| Formula | Symmetry | Case | Functional | Remark | Maximum saddle-point energy along the path, referenced to the guest atom on a substitutional site [eV] |
|---|---|---|---|---|---|
| Ta | Im-3m | diffusion of interstitial cobalt | RPBE on r²SCAN geometries | the same calculation in r2SCAN missed its lab check | 2.43 |
| Ti | P6₃/mmc | diffusion of interstitial silver | RPBE on r²SCAN geometries | the same calculation in r2SCAN missed its lab check | 3.14 |